Simulation summary

iron fluoride (FeF4) (Cmce); r2SCAN+U; largest atomic moment 3.17 μB; magnetisation 0.00 T; lead of parallel spins over the best other order -11 meV per magnetic atom
BaV(PO4)2 (C2/m); r2SCAN+U; largest atomic moment 0.80 μB; magnetisation 0.00 T; lead of parallel spins over the best other order -2 meV per magnetic atom
manganese bromide (MnBr2) (Pnnm); r2SCAN+U+rVV10; largest atomic moment 4.54 μB; magnetisation 0.00 T; lead of parallel spins over the best other order -28 meV per magnetic atom [expt.: MnBr2 (trigonal, P-3m1): ordered moment = 5 μB (for Mn, 1.35 K)]
intermetallic Co2RhSn2 (Pmc2_1); r2SCAN; largest atomic moment 1.61 μB; magnetisation 0.00 T; size of the spin polarisation at Fermi level 0.0 %; lead of parallel spins over the best other order -42 meV per magnetic atom
manganese titanium molybdenum oxide (Mn2TiMoO6) (P1); r2SCAN+U; largest atomic moment 4.14 μB; magnetisation 0.00 T; lead of parallel spins over the best other order -41.6 meV per magnetic atom
trirutile Li2CrF6; PBE; largest atomic moment 1.60 μB; magnetisation 0.24 T; size of the spin polarisation at Fermi level 100 %; lead of parallel spins over the best other order 1 meV per magnetic atom
intermetallic FeCoRh2 (Fm-3m); r2SCAN; largest atomic moment 3.34 μB; magnetisation 1.67 T; size of the spin polarisation at Fermi level 77 %; lead of parallel spins over the best other order 187 meV per magnetic atom
La2MgFeO6 (P21/c); PBE; largest atomic moment 2.92 μB; magnetisation 0.38 T
Co4Fe5Ge3O16 (Cm); r2SCAN; largest atomic moment 3.62 μB; magnetisation 0.00 T; lead of parallel spins over the best other order -84 meV per magnetic atom
Ba2RuO3(BO3) (P63mc); r2SCAN; largest atomic moment 1.28 μB; magnetisation 0.00 T; lead of parallel spins over the best other order -23 meV per magnetic atom
lithium iron palladium oxide (Li2FePdO4) (P2/m); r2SCAN; largest atomic moment 3.92 μB; magnetisation 0.00 T; lead of parallel spins over the best other order -4.1 meV per magnetic atom
UCoH (Cmcm); r2SCAN; largest atomic moment 1.56 μB; magnetisation 0.00 T; size of the spin polarisation at Fermi level 0.0 %
MnH2CPO6 (C2/m); r2SCAN+U; largest atomic moment 4.28 μB; magnetisation 0.00 T; lead of parallel spins over the best other order -3 meV per magnetic atom
silver cobalt sulfide (AgCo8S8) (Fm-3m); r2SCAN; largest atomic moment 1.04 μB; magnetisation 0.00 T; size of the spin polarisation at Fermi level 0.0 %; lead of parallel spins over the best other order -25 meV per magnetic atom
Mn4Co4BP3 (Pmn2_1); r2SCAN; largest atomic moment 3.27 μB; magnetisation 1.26 T; size of the spin polarisation at Fermi level 36 %; lead of parallel spins over the best other order 40 meV per magnetic atom
strontium nickel oxide (SrNi3O6) (C2/m); r2SCAN+U; largest atomic moment 1.66 μB; magnetisation 0.00 T; lead of parallel spins over the best other order -4.9 meV per magnetic atom